formula & symmetry & system & functional & remark & result \\
\hline
AgCd2InS4 & I-42m & interstitial H & HSE06 & - & trap level Et − Ev (1+/0) 1.74 eV; donor ionization energy (1+/0) 0.03 eV \\
double perovskite Sr2ZnMoO6 & I4/m & La incorporated on the Sr sublattice & HSE06 & further charges may be stable & trap level Et − Ev (1+/0) 3.22 eV; donor ionization energy (1+/0) 0.42 eV \\
beta-BeO & - & Co incorporated on the Be sublattice & HSE06 & - & trap level Et − Ev (2-/3-) 8.98 eV; trap depth Ec − Et (2-/3-) 0.15 eV \\
monoclinic Ca(N3)2·2H2O & P21/c & - & r2SCAN+rVV10 & - & area-normalized exfoliation energy 35.3 meV/Å^2; energy per atom required to isolate a layer from the bulk 64 meV per atom; exfoliation energy without layer relaxation 45.2 meV/Å^2; monolayer ionization energy 5.48 eV \\
chalcopyrite AgAlS2 & - & native Al interstitial, under the most favorable growth conditions for the defect & r2SCAN with HSE06 band edges & - & defect formation energy at mid-gap 3.87 eV \\
wurtzite AlN & - & B incorporated on the Al sublattice paired with C incorporated on the N sublattice & r2SCAN & - & lowest energy found at a separation of 3.08 Å relative to the nearest-neighbor pair (charge state -1) 0.78 eV; lowest energy found at a separation of 3.64 Å relative to the nearest-neighbor pair (charge state -1) 0.53 eV; lowest energy found at a separation of 4.37 Å relative to the nearest-neighbor pair (charge state -1) 0.44 eV \\
monoclinic Hf2TiS6 & C2/m & - & r2SCAN+rVV10 & - & area-normalized exfoliation energy 18.8 meV/Å^2; energy per atom required to isolate a layer from the bulk 69 meV per atom; monolayer ionization energy 6.51 eV; single-layer electron affinity 5.63 eV \\
trigonal Nb10Si7(10-11) & P-31m & top layer Nb, then Si & r2SCAN & - & isotropic surface stress f (tensile positive) 2.6 N/m \\
trigonal AlGeP & P3m1 & O incorporated on the P sublattice, 1c site (2/3, 1/3, 0.41) & r2SCAN with HSE06 band edges & - & zero-phonon line (ZPL) for electron capture at q = 0 0.82 eV; structural relaxation energy after a defect of charge 0 captures an electron 0.36 eV; mean energy of the phonons coupled to electron capture by a center of charge 0 23 meV; lower limit of the Huang-Rhys parameter for electron capture at q = 0 15.6; classical NMP barrier (e⁻ capture, initial charge state 0) 0.15 eV; luminescence band maximum for radiative capture of an electron by the defect with charge 0 0.47 eV \\
tetragonal CaPtSi3(0 0 1) & I4mm & top layer Pt, then 2 Si & r2SCAN & - & work function Φ 4.73 eV \\
double perovskite La2MgGeO6 & - & H interstitial, under the most favorable growth conditions for the defect & r2SCAN with HSE06 band edges & - & formation energy in the +1 charge state with the Fermi level at the valence band maximum -1.18 eV; formation energy in the -1 charge state with the Fermi level at the valence band maximum 6.97 eV \\
cubic Mg3Si6P8 & P4332 & As incorporated on the P sublattice, 8c site at fractional coordinates (0.35, 0.35, 0.35), growth optimized for forming this defect & r2SCAN with HSE06 band edges & - & defect formation energy at mid-gap 0.05 eV \\
orthorhombic TaCoP(0 0 1) & Pnma & top layer Ta, then P & r2SCAN & - & site-projected magnetic moment of the outermost Co atoms 0.91 μ_B \\
orthorhombic ErPS(1 0 0) & Pnma & top layer P, then ErS, from the bulk band edges & HSE06 & 4f levels left out & IP 4.64 eV \\
monoclinic HfO2 & P21/c & interstitial Pd & DD-RSH-CAM & - & photoluminescence linewidth at 300 K for recombination of a valence-band hole with the defect in charge state +1 0.78 eV \\
tetragonal BaGaAlSe4(1 0 0) & P4/nbm & top layer 2 Se, then BaGaAl, from the bulk band edges & r2SCAN+rVV10 & - & electron affinity (EA) 3.86 eV \\